DFT results

InAl2N3 (Cmc2_1, orthorhombic); HSE06 hybrid DFT; enthalpy of formation -0.97 eV atom⁻¹
LiNbB4 (P6/mmm, hexagonal); r2SCAN meta-GGA; enthalpy of formation -0.52 eV atom⁻¹
WGe2 (Pnma); r2SCAN meta-GGA; enthalpy of formation 0.07 eV atom⁻¹
Li3Pd4Te (Im-3m, cubic); r2SCAN+rVV10; enthalpy of formation -0.48 eV atom⁻¹
Li2MgCdP2 (I-42d, tetragonal); r2SCAN meta-GGA; enthalpy of formation -0.74 eV atom⁻¹
LiNdO2 (P21/c); r2SCAN meta-GGA; enthalpy of formation -3.03 eV atom⁻¹
Pr2Pt4Al3 (Cmce, orthorhombic); r2SCAN meta-GGA; enthalpy of formation -1.16 eV atom⁻¹
AgInGeS4 (I-4, tetragonal); r2SCAN+rVV10; enthalpy of formation -0.49 eV atom⁻¹
Mg30CdCoO32 (P4/mmm, tetragonal); r2SCAN+U; enthalpy of formation -2.92 eV atom⁻¹
CdAs2 (I4_122, tetragonal); r2SCAN+rVV10; enthalpy of formation -0.13 eV atom⁻¹; vs measured: formation enthalpy -4.2 kcal/mol (298 K)
Ca2CuGe2 (C2/m, monoclinic); r2SCAN meta-GGA; enthalpy of formation -0.61 eV atom⁻¹
Sc5TeSe5 (C2/m); r2SCAN meta-GGA; enthalpy of formation -1.79 eV atom⁻¹